Computed values

amorphous form of InGaZnO4, O atom (neighbours Ga at 1.90 Å (which has 4 O), In at 2.11 Å (5 O), In at 2.13 Å (5 O); 2.66 Å from the defect) at an O vacancy holding one H (charge -1; as H on metal; the missing O was bonded to 1 In, 1 Ga and 1 Zn; nearest metals In at 1.8 Å, Zn at 1.9 Å, Ga at 2.1 Å, In at 2.7 Å and In at 3.5 Å) | r2SCAN (remark: such values missed their lab check; a learned potential made the glass; it may ionize in a larger cell; metals trap two of the electrons, and in HSE06 such forms are almost never as stable as charge +1) | nuclear quadrupole coupling constant C_Q of ¹⁷O: 3.69 MHz | asymmetry parameter of the nuclear quadrupole interaction: 0.58
amorphous oxide with a metal composition of In:Ga:Zn = 1:3:2, O atom (bonded to 1 In, 2 Ga and 1 Zn at 1.93 to 2.16 Å), no defects, quench #7 | r2SCAN (remark: such values missed their lab check; a learned potential made the glass) | nuclear quadrupole coupling constant C_Q of ¹⁷O: -2.10 MHz | asymmetry parameter of the nuclear quadrupole interaction: 0.67
amorphous oxide with a metal composition of In:Ga:Zn = 1:1:2, O atom (bonded to 2 In and 1 Zn; 3.76 Å from the defect) at interstitial H (charge +1; as a hydroxyl; nearest metals Ga at 2.3 Å, Zn at 2.4 Å, Ga at 2.7 Å, Zn at 2.9 Å and Ga at 3.6 Å) | HSE06 on r²SCAN geometries (remark: such values missed their lab check; a learned potential made the glass) | nuclear quadrupole coupling constant C_Q of ¹⁷O: 4.04 MHz
amorphous oxide with a metal composition of In:Ga:Zn = 2:1:1, O atom (bonded to 2 In and 1 Zn; 3.95 Å from the defect) at interstitial H (charge -1; as H on metal; nearest metals Ga at 1.5 Å, In at 2.3 Å, In at 2.9 Å, In at 3.1 Å and In at 3.3 Å) | HSE06 on r²SCAN geometries (remark: such values missed their lab check; a learned potential made the glass; usually not the lowest form at this charge; includes a lasting rearrangement of the glass) | nuclear quadrupole coupling constant C_Q of ¹⁷O: -2.71 MHz
amorphous oxide with a metal composition of In:Ga:Zn = 5:1:3, O atom (bonded to 2 Ga and 1 Zn; 2.69 Å from the defect) at interstitial H (charge -1; as H on metal; nearest metals In at 1.8 Å, Ga at 2.0 Å, Ga at 2.6 Å, Zn at 2.8 Å and In at 3.4 Å) | r2SCAN (remark: such values missed their lab check; a learned potential made the glass; usually not the lowest form at this charge) | nuclear quadrupole coupling constant C_Q of ¹⁷O: 4.66 MHz | asymmetry parameter of the nuclear quadrupole interaction: 0.37
a-In-Ga-O (cation ratio In:Ga = 2:1), O atom (bonded to 3 In and 1 Ga; 3.15 Å from the defect) at interstitial H (charge +1; as a hydroxyl; nearest metals Ga at 2.4 Å, In at 2.4 Å, Ga at 2.6 Å, Ga at 2.6 Å and In at 2.8 Å) | LAK on r²SCAN geometries (remark: such values missed their lab check; a learned potential made the glass; includes a lasting rearrangement of the glass) | nuclear quadrupole coupling constant C_Q of ¹⁷O: -3.20 MHz
amorphous In-Zn oxide (In:Zn = 1:3), O atom (bonded to 1 In and 3 Zn; to 1 In and 2 Zn without the defect; 2.52 Å from the defect) at interstitial H (charge -1; as H on metal; nearest metals Zn at 1.7 Å, Zn at 1.7 Å, Zn at 2.6 Å, In at 3.0 Å and Zn at 3.1 Å) | LAK on r²SCAN geometries (remark: such values missed their lab check; a learned potential made the glass; usually not the lowest form at this charge; includes a lasting rearrangement of the glass) | nuclear quadrupole coupling constant C_Q of ¹⁷O: -3.84 MHz
amorphous oxide with a metal composition of In:Ga:Zn = 2:2:1, O atom (bonded to 2 In and 1 Ga; 3.82 Å from the defect) at interstitial H (charge +1; as a hydroxyl; nearest metals Ga at 2.4 Å, In at 2.5 Å, Ga at 2.7 Å, Ga at 2.8 Å and In at 3.2 Å) | LAK on r²SCAN geometries (remark: such values missed their lab check; a learned potential made the glass) | nuclear quadrupole coupling constant C_Q of ¹⁷O: 4.14 MHz
amorphous In-Ga oxide (In:Ga = 1:1), O atom (bonded to 2 In and 1 Ga at 1.84 to 2.20 Å) (the lower in coupling of 2 such), defect-free, quenched sample 2 | r²SCAN with semicore states (remark: such values missed their lab check; a learned potential made the glass) | nuclear quadrupole coupling constant C_Q of ¹⁷O: 4.82 MHz
a-Ga-Zn-O (cation ratio Ga:Zn = 2:1), O atom (bonded to 2 Ga and 1 Zn; 3.74 Å from the defect) at interstitial H (charge -1; as a hydroxyl; nearest metals Ga at 2.5 Å, Ga at 2.5 Å, Zn at 2.6 Å, Zn at 2.7 Å and Ga at 3.1 Å) | r2SCAN (remark: such values missed their lab check; a learned potential made the glass; metals trap two of the electrons, and in HSE06 such forms are almost never as stable as charge +1; includes a lasting rearrangement of the glass) | nuclear quadrupole coupling constant C_Q of ¹⁷O: 6.03 MHz | asymmetry parameter of the nuclear quadrupole interaction: 0.40
amorphous oxide with a metal composition of In:Ga:Zn = 4:2:3, O atom (bonded to 3 In and 1 Zn at 2.07 to 2.45 Å), no defects, quench #3 | r2SCAN (remark: such values missed their lab check; a learned potential made the glass) | nuclear quadrupole coupling constant C_Q of ¹⁷O: 4.30 MHz | asymmetry parameter of the nuclear quadrupole interaction: 0.02
amorphous In-Ga-Zn oxide (In:Ga:Zn = 4:1:1), O atom (of a hydroxyl; neighbours In at 2.13 Å (which has 5 O), In at 2.25 Å (6 O), In at 2.53 Å (6 O); H at 0.978 Å; 0.98 Å from the defect) at interstitial H (charge +1; as a hydroxyl; nearest metals In at 2.4 Å, In at 2.6 Å, In at 2.7 Å, Zn at 2.7 Å and In at 3.1 Å) | LAK on r²SCAN geometries (remark: such values missed their lab check; a learned potential made the glass) | nuclear quadrupole coupling constant C_Q of ¹⁷O: -5.41 MHz | asymmetry parameter of the nuclear quadrupole interaction: 0.33
a-Ga-Zn-O (cation ratio Ga:Zn = 5:1), O atom (bonded to 3 Ga; 2.51 Å from the defect) at interstitial H (charge -1; as H on metal; nearest metals Ga at 1.7 Å, Ga at 2.0 Å, Ga at 2.2 Å, Ga at 2.7 Å and Ga at 2.9 Å) | HSE06 on r²SCAN geometries (remark: such values missed their lab check; a learned potential made the glass; usually not the lowest form at this charge) | nuclear quadrupole coupling constant C_Q of ¹⁷O: 4.92 MHz
amorphous Ga2O3, O atom (bonded to 3 Ga; 2.76 Å from the defect) at an O vacancy holding one H (charge +1; as H on metal; the missing O was bonded to 3 Ga; nearest metals Ga at 1.7 Å, Ga at 2.0 Å, Ga at 2.0 Å, Ga at 2.9 Å and Ga at 3.1 Å) | LAK on r²SCAN geometries (remark: such values missed their lab check; a learned potential made the glass) | nuclear quadrupole coupling constant C_Q of ¹⁷O: 3.35 MHz
amorphous In-Ga-Zn oxide (In:Ga:Zn = 2:1:2), O atom (bonded to 1 In and 3 Zn at 1.95 to 2.40 Å), defect-free, quenched sample 2 | r2SCAN (remark: such values missed their lab check; a learned potential made the glass) | nuclear quadrupole coupling constant C_Q of ¹⁷O: 2.59 MHz | asymmetry parameter of the nuclear quadrupole interaction: 0.69
amorphous oxide with a metal composition of In:Ga:Zn = 5:1:6, O atom (bonded to 1 In, 1 Ga and 1 Zn at 1.85 to 2.18 Å), no defects, quench #1 | r²SCAN with semicore states (remark: such values missed their lab check; a learned potential made the glass; the sign means little, as η is near 1) | nuclear quadrupole coupling constant C_Q of ¹⁷O: 3.67 MHz
a-In-Zn-O (cation ratio In:Zn = 5:1), O atom (bonded to 3 In and 1 Zn; 2.99 Å from the defect) at an O vacancy holding two H (charge +2; as one H on metal and a hydroxyl; the missing O was bonded to 4 In and 1 Zn; nearest metals Zn at 2.0 Å, In at 2.3 Å, In at 2.6 Å, In at 2.7 Å and In at 2.8 Å) | r2SCAN (remark: such values missed their lab check; a learned potential made the glass; the sign means little, as η is near 1) | nuclear quadrupole coupling constant C_Q of ¹⁷O: -1.89 MHz | asymmetry parameter of the nuclear quadrupole interaction: 0.99
amorphous oxide with a metal composition of In:Ga:Zn = 1:2:1, O atom (bonded to 3 Ga; to 1 In and 2 Ga without the defect; 3.93 Å from the defect) at an O vacancy (charge 0; the missing O was bonded to 3 In and 1 Ga; nearest metals In at 1.3 Å, Ga at 2.0 Å, In at 2.4 Å, In at 2.5 Å and Zn at 3.1 Å) | LAK on r²SCAN geometries (remark: such values missed their lab check; a learned potential made the glass) | nuclear quadrupole coupling constant C_Q of ¹⁷O: 5.11 MHz
a-Ga-Zn-O (cation ratio Ga:Zn = 1:5), O atom (bonded to 4 Zn at 1.90 to 2.03 Å), no defects, quench #1 | LAK on r²SCAN geometries (remark: such values missed their lab check; a learned potential made the glass; the sign means little, as η is near 1) | nuclear quadrupole coupling constant C_Q of ¹⁷O: -1.81 MHz
a-Ga-Zn-O (cation ratio Ga:Zn = 1:1), O atom (bonded to 1 Ga and 2 Zn; 3.99 Å from the defect) at an O vacancy (charge +2; the missing O was bonded to 2 Ga and 1 Zn; nearest metals Ga at 1.9 Å, Ga at 2.0 Å, Zn at 2.2 Å, Zn at 3.1 Å and Ga at 3.2 Å) | r2SCAN (remark: such values missed their lab check; a learned potential made the glass) | nuclear quadrupole coupling constant C_Q of ¹⁷O: -3.74 MHz | asymmetry parameter of the nuclear quadrupole interaction: 0.85
amorphous oxide with a metal composition of In:Ga:Zn = 3:1:1, O atom (bonded to 2 In and 1 Zn; to 3 In and 1 Zn without the defect; 2.57 Å from the defect) at an O vacancy holding one H (charge -1; as H on metal; the missing O was bonded to 2 In and 1 Ga; nearest metals Ga at 1.9 Å, In at 2.2 Å, In at 2.5 Å, In at 3.5 Å and In at 3.7 Å) | HSE06 on r²SCAN geometries (remark: such values missed their lab check; a learned potential made the glass; it may ionize in a larger cell; metals trap two of the electrons, and in HSE06 such forms are almost never as stable as charge +1) | nuclear quadrupole coupling constant C_Q of ¹⁷O: 2.75 MHz